First-principles data

According to r2SCAN+rVV10, KGdS2 [R-3m] has a mean on site force constant (K) of 41 N/m, a mean on site force constant (Gd) of 136 N/m and a mean on site force constant (S) of 93 N/m.

At the DFT-r2SCAN level, LuAgSe2 [P212121] shows a mean on site force constant (Ag) of 38 N/m, a mean on site force constant (Lu) of 107 N/m and a mean on site force constant (Se) of 102 N/m.